Simulation summary

| crystal | case | method | remark | result |
|---|---|---|---|---|
| Ge(100)-(2×1):SH,H with one SH and one H per dimer and the SH groups aligned along one side of the row | reaction S-H* + Ti(NMe2)4 → S-Ti(NMe2)3* + HNMe2 (first ligand exchange), A = 1.28 nm² per surface cell | rev-vdW-DF2//r²SCAN+rVV10 | not checked against measurements | precursor-state adsorption energy before reaction (negative = bound) -0.63 eV; E_rxn (separated products vs. separated reactants) -0.72 eV; reaction energy at the most stable site found, from separated reactants to separated products -1.03 eV; reaction energy from separated reactants to adsorbed products, before desorption -1.23 eV; energy of desorption of the gaseous product 0.50 eV |
| bare α-Al2O3(1-102) | etch step *AlBr + HBr(g) → *AlBr-Br + H (on 1 O), where Br is shared with Al (HBr splitting its H-Br bond; once the site has reacted with 1 HBr), 1.22 nm² cell | r²SCAN+rVV10 | not checked against measurements | adsorption energy of the pre-reaction complex (negative if exothermic) -0.68 eV; ΔE_rxn from isolated reactants to product -0.59 eV |